Simulation summary

Ga3InN2Sb2 (space group C2, #5), Cd_In defect, on 1 of 4 sublattice sites by DFT-LDA → substitutional energy 0.67 eV
Ga2Au6Ca (space group P-31m, #162), neutral V_Ga defect, 27-atom simulation cell by DFT (r2SCAN) → D(E) averaged from about 0.4 eV below to about 0.4 eV above E_F 0.348 states/eV per atom
Al3Ga3P5As (space group P2, #3), neutral P_Al defect (next to 1 As and 3 P), 24-atom simulation cell by DFT (PBEsol) (remark: doubtful) → total spin magnetic moment of the cell 0.123 Bohr magnetons, highest spin magnetic moment among all atomic sites 0.018 Bohr magnetons
GaNi2Y2 (space group Immm, #71) by hybrid DFT (HSE06) → D(E) averaged from about 0.4 eV below to about 0.4 eV above E_F 0.508 states/eV per atom
Ni4CeMg (space group F-43m, #216), Li_Mg defect, on 1 of 8 sublattice sites by DFT (PBEsol) → highest spin magnetic moment among all atomic sites 0.053 Bohr magnetons
NiPtV6 (space group Pm-3, #200), Co_Ni defect, on 1 of 4 sublattice sites by DFT (r2SCAN) → a 4.713 Å, avg. dopant–NN distance (12 neighbors) 2.611 Å, relative change in mean atomic volume -0.139 %
(1 1 0)-oriented Ir4RuY5 surface (space group P4/mmm, #123), slab thickness = 7.2 Å by HSE12s (remark: doubtful) → D(E) averaged from about 0.2 eV below to about 0.2 eV above E_F 0.440 states/eV per atom
CaIn2SnO6 (space group R3), neutral F interstitial, 30-atom cell, from the pure elements by DFT (r2SCAN) → energy of formation 0.03 eV
D03 Fe3Ga (space group Fm-3m), Ru substituting for Fe (next to 8 Fe), 1 in 24 by DFT (r2SCAN) → D(E) averaged from about 0.4 eV below to about 0.4 eV above E_F 0.749 states/eV per atom, spin polarization ratio near the Fermi energy -55.70 %, total spin magnetic moment of the cell 60.81 Bohr magnetons, highest spin magnetic moment among all atomic sites 2.764 Bohr magnetons
(1 0 0)-oriented ordered PbSe0.4Te0.6 surface (space group I4/mmm, #139), slab thickness = 6.7 Å by DFT-LDA → surface energy γ 0.57 J m⁻²
(1 0 0)-oriented tetragonal double perovskite TaHoBa2O6 surface, slab thickness = 5.9 Å by hybrid DFT (HSE06) → highest spin magnetic moment among all atomic sites 3.938 Bohr magnetons
Pt2Te (space group P63/mmc), (10-11) surface, 12.6 Å film by hybrid DFT (HSE06) → workfunction 5.04 eV
K2NaNbSe4 (space group I-42m), (001) surface, 10.9 Å film by hybrid DFT (HSE06) → electron affinity χ 3.55 eV
Ga2Ir2La (space group I4/mmm, #139), Pb_Ga defect, on 1 of 10 sublattice sites by r2SCAN+SOC (remark: doubtful: it includes the strain energy of another functional's geometry) → substitutional energy 1.64 eV
BiBa4I5 (space group Immm, #71) by DFT (PBEsol) → calculated E_g^dir 1.147 eV
Fr2HCl (space group R-3m) by RS-DDH → calculated max. energy gap near E_F 5.301 eV, calculated ε(lowest unoccupied) − ε(highest occupied) 5.301 eV